Calculated properties

Q: What does DFT (r2SCAN) give for Sc<sub>6</sub>RuZn<sub>5</sub> (001) (Cmmm) (top layer 3 Sc, then RuZn<sub>2</sub>)?
A: The work function is 3.24 eV.

Q: What does r²SCAN with HSE06 band edges give for Cl<sub>O</sub> in La<sub>2</sub>(SeO<sub>3</sub>)<sub>3</sub> (Pnma) (Wyckoff 4c, x = 0.16, y = 0.25, z = 0.07)?
A: The zero phonon line (hole capture at charge -1) is 2.61 eV, the relaxation energy (hole capture at charge -1) is 1.08 eV, the mean phonon energy (hole capture at charge -1) is 54 meV, the lower bound on the Huang Rhys factor (hole capture at charge -1) is 19.9, the classical barrier to nonradiative capture (hole capture at charge -1) is 0.54 eV and the emission peak if radiative (hole capture at charge -1) is 1.53 eV.

Task: estimate the r²SCAN+rVV10 with HSE06 band edges result for Pd<sub>Ge</sub> in PdGeO<sub>4</sub> (C2/m) (Δμ from equilibrium with the host's decomposition products) (remark: Its formation energy is below zero at every Fermi level, so either the crystal takes up this defect in bulk, or a competing phase that would limit it isn't listed).
Answer: formation energy with Fermi level at valence band top (charge +1) -0.15 eV and formation energy with Fermi level at valence band top (charge 0) -0.40 eV

Task: estimate the PBE0 result for the Nb<sub>Hf</sub>–Lu<sub>Hf</sub> pair in monoclinic HfO<sub>2</sub>.
Answer: binding energy (positive if they attract) (Lu_Hf(0) + Nb_Hf(+1) → Lu_Hf–Nb_Hf(+1)) 0.12 eV, binding energy (positive if they attract) (Lu_Hf(-1) + Nb_Hf(+1) → Lu_Hf–Nb_Hf(0)) 0.33 eV, binding energy (positive if they attract) (Lu_Hf(-1) + Nb_Hf(0) → Lu_Hf–Nb_Hf(-1)) 0.06 eV and binding energy (positive if they attract) (Lu_Hf(-1) + Nb_Hf(-1) → Lu_Hf–Nb_Hf(-2)) -0.18 eV

Q: What does DFT (r2SCAN) give for one barium and one zirconium atom with their lattice sites swapped in Ba<sub>4</sub>Zr<sub>3</sub>O<sub>10</sub> (I4/mmm) (charge: 0)?
A: The energy to exchange two nearby atoms is 5.36 eV.

Q: What does r²SCAN+rVV10 give for BaSeS (Cmcm)?
A: The exfoliation energy is 23.2 meV/Å², the exfoliation energy is 74 meV/atom, the exfoliation energy from a better stacking is 24.2 meV/Å² and the layer ionisation energy is 5.00 eV.

Q: What does hybrid DFT (HSE06) give for BaMg<sub>2</sub>Ti<sub>2</sub>O<sub>7</sub> (010) (Imm2) (top layer BaO, then TiO<sub>2</sub>, from the bulk band edges)?
A: The electron affinity is 0.23 eV.

Q: What does hybrid DFT (HSE06) give for Br migration by the interstitial mechanism in Al2O3 (R-3c) (corundum, charge +1)?
A: The migration barrier (in all three dimensions) is 1.61 eV.